DFT results

Al7GaN8 [Cm], Hf atom occupying an Al lattice site (Hf_Al), chemically ordered alloy, 4b position with a first shell of 4 N at a mean radius of 1.89 Å, growth most favourable to this defect, μ − μ_element = -2.63 eV for Hf and -1.96 eV for Al
functional: r²SCAN with HSE06 band edges
remark: not checked against measurements
formation energy E_f of the defect with charge +1 for a Fermi level at the top of the valence band: -1.48 eV
formation energy E_f of the defect with charge -1 for a Fermi level at the top of the valence band: 8.86 eV
formation energy E_f of the defect with charge -2 for a Fermi level at the top of the valence band: 13.91 eV
formation energy (E_F = E_g/2): 1.13 eV

MgO (magnesia), interstitial Au (Au_i), μ_i = μ_i(pure element) for every species
functional: HSE06 hybrid DFT
remark: a lower state may be missing; not checked against measurements
formation energy E_f of the defect with charge -1 for a Fermi level at the top of the valence band: 17.86 eV

HfZrO4 (hafnium zirconate) [P-1], Cu atom occupying a Zr lattice site (Cu_Zr), chemically ordered alloy, growth conditions giving the lowest formation energy, Δμ(Cu) = -0.47 eV, Δμ(Zr) = -9.04 eV with respect to elemental Cu and Zr
functional: r²SCAN with HSE06 band edges
remark: not checked against measurements
formation energy E_f of the defect with charge -3 for a Fermi level at the top of the valence band: 10.51 eV
formation energy (E_F = E_g/2): 1.08 eV

CaF2 (calcium difluoride) [Fm-3m], vanadium atom occupying a Ca lattice site, dopant-favourable growth limit, (Δμ_V, Δμ_Ca) = (0, -3.54) eV with respect to the elements
functional: r²SCAN with HSE06 band edges
remark: an unsure finite-size correction; not checked against measurements
formation energy E_f of the defect with charge +3 for a Fermi level at the top of the valence band: -8.50 eV
formation energy E_f of the defect with charge -3 for a Fermi level at the top of the valence band: 28.21 eV

B4C (tetraboron carbide) [Cm], interstitial O (O_i), optimal growth conditions for doping, O at -4.32 eV on a chemical-potential scale where the pure element is 0
functional: r²SCAN with HSE06 band edges
remark: a lower state may be missing; not checked against measurements
formation energy E_f of the defect with charge 0 for a Fermi level at the top of the valence band: 2.58 eV
formation energy E_f of the defect with charge -2 for a Fermi level at the top of the valence band: 10.50 eV
formation energy (E_F = E_g/2): 2.58 eV

monoclinic zirconium oxide [P21/c], interstitial Mo (Mo_i), μ_i = μ_i(pure element) for every species
functional: HSE06 hybrid DFT
remark: a lower state may be missing; an unsure finite-size correction; a hybrid suits this metal reservoir poorly; not checked against measurements
formation energy E_f of the defect with charge +6 for a Fermi level at the top of the valence band: -9.42 eV

ZnSe (zinc(II) selenide), In atom occupying a Zn lattice site (In_Zn), dopant-favourable growth limit, (Δμ_In, Δμ_Zn) = (0, -0.34) eV with respect to the elements
functional: r²SCAN with HSE06 band edges
remark: not checked against measurements
formation energy E_f of the defect with charge +1 for a Fermi level at the top of the valence band: -1.12 eV
formation energy E_f of the defect with charge -1 for a Fermi level at the top of the valence band: 4.06 eV
formation energy (E_F = E_g/2): 0.09 eV

ferroelectric LiTaO3 [R3c], interstitial Na, in the growth that favours it most, with chemical potentials relative to the elements of -1.03 eV for Na
functional: r²SCAN with HSE06 band edges
remark: a lower state may be missing; not checked against measurements
formation energy E_f of the defect with charge 0 for a Fermi level at the top of the valence band: 1.98 eV